When Cr$_4$Fe [C2/m, No. 12] is calculated with r2SCAN (remark: metallic, and in good metals electrons carry most of the heat), the bulk over shear modulus is 1.10, the longitudinal sound speed is 6.37 km/s, the transverse sound speed is 4.09 km/s, the mean sound speed is 4.49 km/s, the Debye temperature is 577 K and the minimum lattice thermal conductivity is 1.5 W/(m K).
We ran r2SCAN+rVV10 on Sr$_2$OI$_2$ [Ibam, No. 72] and found that its bulk over shear modulus is 2.62, its longitudinal sound speed is 3.11 km/s, its transverse sound speed is 1.57 km/s, its mean sound speed is 1.76 km/s, its Debye temperature is 166 K and its minimum lattice thermal conductivity is 0.35 W/(m K).
We ran r2SCAN+rVV10 on CsSnI3 [P4/mbm] and found that its bulk over shear modulus is 2.27, its longitudinal sound speed is 2.57 km/s, its transverse sound speed is 1.35 km/s, its mean sound speed is 1.51 km/s, its Debye temperature is 126 K and its minimum lattice thermal conductivity is 0.23 W/(m K).
We ran r2SCAN on AgMn$_4$Se$_8$ [F$\bar{4}$3m, No. 216] (remark: metallic, and in good metals electrons carry most of the heat) and found that its bulk over shear modulus is 3.06, its longitudinal sound speed is 3.57 km/s, its transverse sound speed is 1.70 km/s, its mean sound speed is 1.92 km/s, its Debye temperature is 202 K and its minimum lattice thermal conductivity is 0.49 W/(m K).
We ran r2SCAN on Hf$_4$MoZn$_3$ [P4/mmm, No. 123] (remark: metallic, and in good metals electrons carry most of the heat) and found that its bulk over shear modulus is 2.18, its longitudinal sound speed is 4.23 km/s, its transverse sound speed is 2.26 km/s, its mean sound speed is 2.52 km/s, its Debye temperature is 287 K and its minimum lattice thermal conductivity is 0.71 W/(m K).
When La$_3$P$_2$ [P$\bar{3}$m1, No. 164] is calculated with r2SCAN+rVV10 (remark: metallic, and in good metals electrons carry most of the heat), the bulk over shear modulus is 2.23, the longitudinal sound speed is 3.80 km/s, the transverse sound speed is 2.01 km/s, the mean sound speed is 2.25 km/s, the Debye temperature is 211 K and the minimum lattice thermal conductivity is 0.43 W/(m K).
When C24H26N4Ni2O16 [P-1] is calculated with r2SCAN+rVV10, the bulk over shear modulus is 2.84, the longitudinal sound speed is 4.00 km/s, the transverse sound speed is 1.96 km/s, the mean sound speed is 2.20 km/s, the Debye temperature is 311 K and the minimum lattice thermal conductivity is 0.99 W/(m K).
When Co$_2$Ga$_3$ [P$\bar{3}$m1, No. 164] is calculated with r2SCAN (remark: metallic, and in good metals electrons carry most of the heat), the bulk over shear modulus is 1.87, the longitudinal sound speed is 5.48 km/s, the transverse sound speed is 3.06 km/s, the mean sound speed is 3.41 km/s, the Debye temperature is 427 K and the minimum lattice thermal conductivity is 1.1 W/(m K).
When GdCuOSe [P4/nmm] is calculated with r2SCAN, the bulk over shear modulus is 2.29, the longitudinal sound speed is 4.24 km/s, the transverse sound speed is 2.23 km/s, the mean sound speed is 2.49 km/s, the Debye temperature is 290 K and the minimum lattice thermal conductivity is 0.74 W/(m K).
When AuPS$_2$ [Pm, No. 6] is calculated with r2SCAN+rVV10, the bulk over shear modulus is 1.83, the longitudinal sound speed is 3.15 km/s, the transverse sound speed is 1.77 km/s, the mean sound speed is 1.97 km/s, the Debye temperature is 209 K and the minimum lattice thermal conductivity is 0.47 W/(m K).
When C$_{11}$H$_{12}$Cl$_2$ [P$\bar{1}$, No. 2] is calculated with r2SCAN+rVV10, the bulk over shear modulus is 1.80, the longitudinal sound speed is 3.59 km/s, the transverse sound speed is 2.03 km/s, the mean sound speed is 2.26 km/s, the Debye temperature is 314 K and the minimum lattice thermal conductivity is 0.93 W/(m K).
When Sr$_3$Ga$_2$Al$_4$ [C2/m, No. 12] is calculated with r2SCAN (remark: metallic, and in good metals electrons carry most of the heat), the bulk over shear modulus is 1.37, the longitudinal sound speed is 4.94 km/s, the transverse sound speed is 3.00 km/s, the mean sound speed is 3.32 km/s, the Debye temperature is 335 K and the minimum lattice thermal conductivity is 0.70 W/(m K).
We ran r2SCAN on SrScMgPt$_2$ [I$\bar{4}$m2, No. 119] (remark: metallic, and in good metals electrons carry most of the heat) and found that its bulk over shear modulus is 2.72, its longitudinal sound speed is 3.88 km/s, its transverse sound speed is 1.93 km/s, its mean sound speed is 2.16 km/s, its Debye temperature is 228 K and its minimum lattice thermal conductivity is 0.54 W/(m K).
When BaSr$_7$Mn$_2$Ti$_6$O$_{24}$ [Amm2, No. 38] is calculated with r2SCAN+U, the bulk over shear modulus is 1.53, the longitudinal sound speed is 7.93 km/s, the transverse sound speed is 4.69 km/s, the mean sound speed is 5.19 km/s, the Debye temperature is 679 K and the minimum lattice thermal conductivity is 1.9 W/(m K).
When NiCu$_3$ [P$\bar{6}$m2, No. 187] is calculated with r2SCAN (remark: metallic, and in good metals electrons carry most of the heat), the bulk over shear modulus is 2.74, the longitudinal sound speed is 5.33 km/s, the transverse sound speed is 2.64 km/s, the mean sound speed is 2.96 km/s, the Debye temperature is 395 K and the minimum lattice thermal conductivity is 1.2 W/(m K).
We ran r2SCAN on Zr$_5$In [Cmmm, No. 65] (remark: metallic, and in good metals electrons carry most of the heat) and found that its bulk over shear modulus is 2.68, its longitudinal sound speed is 4.55 km/s, its transverse sound speed is 2.27 km/s, its mean sound speed is 2.55 km/s, its Debye temperature is 268 K and its minimum lattice thermal conductivity is 0.63 W/(m K).
When CrRhPt$_{14}$ [P4/mmm, No. 123] is calculated with r2SCAN (remark: metallic, and in good metals electrons carry most of the heat), the bulk over shear modulus is 3.34, the longitudinal sound speed is 4.26 km/s, the transverse sound speed is 1.97 km/s, the mean sound speed is 2.22 km/s, the Debye temperature is 267 K and the minimum lattice thermal conductivity is 0.75 W/(m K).
We ran r2SCAN on Zn$_4$TeSe$_2$S [I$\bar{4}$2m, No. 121] and found that its bulk over shear modulus is 2.11, its longitudinal sound speed is 4.47 km/s, its transverse sound speed is 2.41 km/s, its mean sound speed is 2.69 km/s, its Debye temperature is 281 K and its minimum lattice thermal conductivity is 0.63 W/(m K).
When Fe2HfF8 [I-42m] is calculated with r2SCAN+U, the bulk over shear modulus is 4.18, the longitudinal sound speed is 5.34 km/s, the transverse sound speed is 2.27 km/s, the mean sound speed is 2.57 km/s, the Debye temperature is 336 K and the minimum lattice thermal conductivity is 1.1 W/(m K).
When full-Heusler Co$_2$VGa is calculated with r2SCAN (remark: metallic, and in good metals electrons carry most of the heat), the bulk over shear modulus is 1.96, the longitudinal sound speed is 6.48 km/s, the transverse sound speed is 3.57 km/s, the mean sound speed is 3.97 km/s, the Debye temperature is 522 K and the minimum lattice thermal conductivity is 1.5 W/(m K).
When CsUNbO$_6$ [P2$_1$/c, No. 14] is calculated with r2SCAN, the bulk over shear modulus is 1.97, the longitudinal sound speed is 3.23 km/s, the transverse sound speed is 1.78 km/s, the mean sound speed is 1.98 km/s, the Debye temperature is 221 K and the minimum lattice thermal conductivity is 0.53 W/(m K).
When Pd$_9$AgZn$_2$ [P4/mmm, No. 123] is calculated with r2SCAN (remark: metallic, and in good metals electrons carry most of the heat), the bulk over shear modulus is 4.14, the longitudinal sound speed is 4.44 km/s, the transverse sound speed is 1.90 km/s, the mean sound speed is 2.14 km/s, the Debye temperature is 260 K and the minimum lattice thermal conductivity is 0.76 W/(m K).
We ran r2SCAN on Ti$_3$Rh$_2$Pt [Cmmm, No. 65] (remark: metallic, and in good metals electrons carry most of the heat) and found that its bulk over shear modulus is 2.86, its longitudinal sound speed is 5.47 km/s, its transverse sound speed is 2.67 km/s, its mean sound speed is 3.00 km/s, its Debye temperature is 363 K and its minimum lattice thermal conductivity is 0.99 W/(m K).
We ran r2SCAN on ordered Ba$_{0.5}$Ca$_{0.5}$F [R$\bar{3}$m, No. 166] (remark: metallic, and in good metals electrons carry most of the heat) and found that its bulk over shear modulus is 2.16, its longitudinal sound speed is 4.39 km/s, its transverse sound speed is 2.35 km/s, its mean sound speed is 2.62 km/s, its Debye temperature is 263 K and its minimum lattice thermal conductivity is 0.57 W/(m K).
When Y$_4$B$_3$C$_4$ [P$\bar{1}$, No. 2] is calculated with r2SCAN (remark: metallic, and in good metals electrons carry most of the heat), the bulk over shear modulus is 2.00, the longitudinal sound speed is 6.03 km/s, the transverse sound speed is 3.30 km/s, the mean sound speed is 3.68 km/s, the Debye temperature is 456 K and the minimum lattice thermal conductivity is 1.2 W/(m K).
When CaAlIrO6 [P-31c] is calculated with r2SCAN, the bulk over shear modulus is 2.22, the longitudinal sound speed is 5.84 km/s, the transverse sound speed is 3.09 km/s, the mean sound speed is 3.46 km/s, the Debye temperature is 448 K and the minimum lattice thermal conductivity is 1.3 W/(m K).
We ran r2SCAN on Dy2S3 [Pnma] and found that its bulk over shear modulus is 2.10, its longitudinal sound speed is 4.68 km/s, its transverse sound speed is 2.53 km/s, its mean sound speed is 2.82 km/s, its Debye temperature is 302 K and its minimum lattice thermal conductivity is 0.70 W/(m K). Experimentally, it has a Debye temperature of 370 K (α).
When Y$_2$CoIrGa [Imm2, No. 44] is calculated with r2SCAN (remark: metallic, and in good metals electrons carry most of the heat), the bulk over shear modulus is 2.63, the longitudinal sound speed is 4.41 km/s, the transverse sound speed is 2.21 km/s, the mean sound speed is 2.48 km/s, the Debye temperature is 275 K and the minimum lattice thermal conductivity is 0.68 W/(m K).
We ran r2SCAN on orthorhombic Dy$_2$TiO$_5$ and found that its bulk over shear modulus is 2.08, its longitudinal sound speed is 5.95 km/s, its transverse sound speed is 3.22 km/s, its mean sound speed is 3.59 km/s, its Debye temperature is 451 K and its minimum lattice thermal conductivity is 1.2 W/(m K).
When VIr$_2$Pd [Ama2, No. 40] is calculated with r2SCAN (remark: metallic, and in good metals electrons carry most of the heat), the bulk over shear modulus is 2.16, the longitudinal sound speed is 5.46 km/s, the transverse sound speed is 2.92 km/s, the mean sound speed is 3.27 km/s, the Debye temperature is 404 K and the minimum lattice thermal conductivity is 1.1 W/(m K).
We ran r2SCAN on Zn$_2$GeAs$_4$ [Pnma, No. 62] and found that its bulk over shear modulus is 1.78, its longitudinal sound speed is 4.33 km/s, its transverse sound speed is 2.45 km/s, its mean sound speed is 2.73 km/s, its Debye temperature is 291 K and its minimum lattice thermal conductivity is 0.66 W/(m K).
We ran r2SCAN on CrCoIrAl [F-43m] (remark: metallic, and in good metals electrons carry most of the heat) and found that its bulk over shear modulus is 2.23, its longitudinal sound speed is 5.80 km/s, its transverse sound speed is 3.07 km/s, its mean sound speed is 3.43 km/s, its Debye temperature is 438 K and its minimum lattice thermal conductivity is 1.2 W/(m K).